DFT results

[DFT-HSE06] AlGa₈Ni₆ [R3̄], Zn incorporated on the Ga sublattice (ZnGa) (6-fold site), 1 in 16: energy of substitution = 0.47 eV
[SOGGA11] C₂Ge₂Sc₃Zr [P3m1], Ti incorporated on the Sc sublattice (TiSc) (site 1 of 3), 1 in 12 (remark: doubtful: it includes the strain energy of another functional's geometry): energy of substitution = -0.23 eV
[DFT-r2SCAN] YAg6Al4 [P-6m2], In substituting for Ag (11-fold site), 1 in 18: energy of substitution = 0.21 eV
[optB88-vdW] O₃SnSr [Imma], K incorporated on the Sr sublattice (KSr), 1 in 6 (remark: doubtful: it includes the strain energy of another functional's geometry): energy of substitution = 4.79 eV
[DFT (LDA)] BMg₃N₃ [P4/mmm], Hg incorporated on the B sublattice (HgB), 1 in 8 (remark: doubtful: it includes the strain energy of another functional's geometry): energy of substitution = 4.10 eV
[optB88-vdW] karrooite (MgO₅Ti₂) [Cmcm], C incorporated on the O sublattice (CO) (next to 2 Mg and 2 Ti), 1 in 30 (remark: doubtful: it includes the strain energy of another functional's geometry): energy of substitution = 9.16 eV
[DFT-PBEsol] α-MoNiO₄ [C2/m], Be incorporated on the Ni sublattice (BeNi) (site 1 of 2), 1 in 4: energy of substitution = -3.31 eV
[DFT-r2SCAN] N₄TaTi₂Zr [P2/m], Pb incorporated on the Zr sublattice (PbZr), 1 in 4: energy of substitution = 7.97 eV
[DFT-r2SCAN] YRhPtSi2 [Cmme], Ca substituting for Y, 1 in 6: energy of substitution = 0.82 eV
[r2SCAN+SOC] Cd₂HgO₃ [R3̄m], Au incorporated on the Cd sublattice (AuCd), 1 in 8 (remark: doubtful: it includes the strain energy of another functional's geometry): energy of substitution = 3.33 eV
[DFT-HSE06] AlB₂ [P6/mmm], Ir incorporated on the Al sublattice (IrAl), 1 in 24 (remark: doubtful): energy of substitution = 0.73 eV
[optB88-vdW] CaO₄Te [P2/c], Sb incorporated on the Ca sublattice (SbCa), 1 in 8 (remark: doubtful: it includes the strain energy of another functional's geometry): energy of substitution = 5.30 eV